## otherwise H-covered 4H-SiC(000-1), reaction H2O(g) → OH* + H* (dissociative adsorption) at two neighbouring top atoms (bare C and bare C), 0.98 nm² cell
r²SCAN+rVV10 results
O-C distance at the transition state (a bond that the reaction forms): 3.29 Å
H-C distance at the transition state (a bond that the reaction forms): 1.12 Å
O-H distance at the transition state (a bond that the reaction breaks): 1.82 Å
lower bound on the transition state's imaginary frequency: 55 cm-1